DFT results

Crystal & Symmetry & System & Method & Remark & Result \\
\hline
α-Al2O3 (0001) (hydroxylated, bridging OH: 15.3 nm⁻²) & - & Mo atom (in C10H24MoN3; bonded to 3 N, and to O of the surface) of the adsorbed product of the step O-H* + Mo(NtBu)2(NMe2)2 → O-Mo(NtBu)2(NMe2)* + HNMe2, coverage 0.73 per nm² & r2SCAN ΔSCF on r2SCAN+rVV10 geometries & its lab check passed, but had no case like this; its calibration, in a metal, may not carry over; the product may have lower forms; less sure for a transition metal in a compound & core-level Mo 3d5/2 binding energy (from the vacuum level of the adsorbate-free surface, calibrated to one measured line) 235.01 eV \\
perovskite SrHfO3 supercell of 8 formula units with 1 Sr removed and 2 H added interstitially & - & lowest arrangement found, stress-free, space group Pm, pseudocubic axes a ≤ b ≤ c & PBEsol on r2SCAN+rVV10 geometries & not checked against measurements & mean Born effective charge of Sr along a 2.48 e; mean Born effective charge of Sr along b 2.50 e; mean Born effective charge of Sr along c 2.53 e; mean Born effective charge of Hf along a 5.74 e; mean Born effective charge of Hf along b 5.79 e; mean Born effective charge of Hf along c 5.33 e \\
gas-phase ion-pair formation e⁻ + Sb(vinyl)3 → Sb(vinyl)2⁺ + C2H3⁻ + e⁻ & - & - & CCSD(T)//ωB97X-D3(BJ) & not checked against measurements & thermochemical threshold energy at 0 K 9.28 eV \\
Ir & Fm-3m & under a constant hydrostatic pressure of 8 GPa, in tension along [111], other stresses relaxed, stress and strain counted from the hydrostatic state & DFT-r2SCAN & - & true tensile stress (at 1% tensile strain) 7.05 GPa; true tensile stress (at 2.5% tensile strain) 16.6 GPa; true tensile stress (at 5% tensile strain) 30.2 GPa; true tensile stress (at 7.5% tensile strain) 41.1 GPa \\
RuAl & Pm-3m & free-standing 1.84 nm diameter [100] nanowire, 60 atoms per repeat, as Al30Ru30 & RPBE on rescaled r2SCAN geometries & functionals differ widely on its moments & density of states at the Fermi level 0.860 states/(eV atom) \\
cubic diamond (carbon) & - & boron at an interstitial site, charge +1, no free-carrier scattering, 1e20 defects/cm³ & HSE06 (partly with r2SCAN force constants) + T-matrix and Boltzmann transport & the same calculation in r2SCAN missed its lab check on dopants that give free carriers; from a small supercell, whose images affect the defect strongly & mean phonon-defect scattering rate from the force-constant change alone (4 THz) 5.2 ns⁻¹; mean phonon-defect scattering rate from the force-constant change alone (6 THz) 51 ns⁻¹; mean phonon-defect scattering rate from the force-constant change alone (8 THz) 280 ns⁻¹; mean phonon-defect scattering rate from the force-constant change alone (12 THz) 240 ns⁻¹; mean phonon-defect scattering rate from the force-constant change alone (16 THz) 140 ns⁻¹; mean phonon-defect scattering rate from the force-constant change alone (24 THz) 110 ns⁻¹ \\
AlN (wurtzite), Gd content 25% of cation sites & - & stress-free, one quasi-random Al36Gd12N48 cell & r2SCAN+rVV10 & - & mean Bader charge of Al 2.48 e; mean Bader charge of Gd 1.86 e; mean Bader charge of N -2.33 e \\
amorphous 5:1:3 indium-gallium-zinc oxide & - & In atom (with a share of the trapped electrons; neighbours O at 2.11, 2.16, 2.25 and 2.41 Å; nearest metal In at 2.87 Å; 3.38 Å from the defect) at interstitial H (charge -1; as a hydroxyl; nearest metals Zn at 2.6 Å, In at 2.8 Å, In at 2.9 Å, In at 3.1 Å and In at 3.1 Å) & LAK on r2SCAN geometries & such values missed their lab check, which had only other elements; a learned potential made the glass; metals trap two of the electrons, and in HSE06 such forms are almost never as stable as charge +1; includes a lasting rearrangement of the glass; the sign means little, as η is near 1 & quadrupole coupling C_Q of ¹¹⁵In -217 MHz; field-gradient asymmetry η 0.95 \\
a-InGaZnO4 cooled at a rate of 270 × 10¹² K/s & - & O atom (bonded to 3 Ga; to 1 In and 3 Ga without the defect; 3.61 Å from the defect) at interstitial H (charge -1; as a hydroxyl; nearest metals Ga at 2.5 Å, Ga at 2.6 Å, Zn at 2.6 Å, In at 2.7 Å and Ga at 2.8 Å) & LAK on r2SCAN geometries & such values missed their lab check; a learned potential made the glass; it may ionize in a larger cell; metals trap two of the electrons, and in HSE06 such forms are almost never as stable as charge +1; includes a lasting rearrangement of the glass & quadrupole coupling C_Q of ¹⁷O 3.12 MHz \\
gas-phase dissociative ionization e⁻ + ZrMe4 → ZrMe3 + CH3⁺ + 2 e⁻ & - & - & r2SCAN-D4//ωB97X-D3(BJ) & not checked against measurements & thermochemical threshold energy at 0 K 13.14 eV \\
a-SiO2 with a surface OH coverage of 4.1 per nm² & - & reaction HexSH → C6H13S* + H* (by S-H scission, opening one of the surface's Si-O bonds; HexSH = hexanethiol), 1.45 nm² cell, gas at 10 Pa & transition-state theory on r2SCAN+rVV10 & this method missed its lab check on sticking probabilities; a lower path may exist; one patch of a glass that a learned potential made; the product can fall back, so it assumes a further step that takes 1 s; the saddle covers only part of the step; the slab has a lower form; with estimated vibrations & log10 of the net rate per site in s⁻¹, ignoring competing reactions (150 °C) -12.9; log10 of the net rate per site in s⁻¹, ignoring competing reactions (250 °C) -13.2; log10 of the net rate per site in s⁻¹, ignoring competing reactions (350 °C) -13.4; log10 of the net rate per site in s⁻¹, ignoring competing reactions (450 °C) -13.5 \\
monoclinic hafnium oxide & P21/c & nickel at an interstitial site, charge +1, spin 1/2, about Ci symmetry, nucleus: O with 4 Hf at 2.14 to 2.28 Å, 2.68 Å from the atom with the most spin, mean of 2 alike & PBEsol on HSE06 geometries & - & isotropic ¹⁷O hyperfine coupling a 2.94 MHz; axial ¹⁷O hyperfine coupling b (A∥ = a + 2b) -0.26 MHz; quadrupole coupling eQVzz/h of ¹⁷O -0.88 MHz; net spin on the atom (in its Voronoi cell) -0.004 electrons \\
D88 pentatitanium trisilicide & - & r2SCAN structure & PBEsol + Boltzmann transport with a constant mean free path & not checked against measurements & transverse orbital magnetoresistance Δρ/ρ (averaged over three axes, with field times mean free path at 100 T nm) 0.99 %; transverse orbital magnetoresistance Δρ/ρ (averaged over three axes, with field times mean free path at 1000 T nm) 29 %; longitudinal orbital magnetoresistance Δρ/ρ (averaged over three axes, with field times mean free path at 100 T nm) 0.33 %; longitudinal orbital magnetoresistance Δρ/ρ (averaged over three axes, with field times mean free path at 1000 T nm) 7.7 % \\
V_Ta in a-Ru37Ta37N26 & - & mean over sites & DFT-r2SCAN & not checked against measurements; a learned potential made the glass; only 2 sites gave a value; sites were chosen for an easy hop of the host's atom & barrier for a neighbouring Ta atom to hop in 1.51 eV \\
gas-phase dissociative ionization e⁻ + Rh(acac)(cod) → Rh(cod) + acac⁺ (rearranged) + 2 e⁻ & - & acac: acetylacetonato, cod: 1,5-cyclooctadiene & B2GP-PLYP-D3(BJ)//ωB97X-D3(BJ) & not checked against measurements & thermochemical threshold energy at 0 K 12.83 eV \\
Ta & Im-3m & in shear on (001) along [100], other stresses relaxed & DFT-r2SCAN & - & shear modulus (at small strain) 73 GPa \\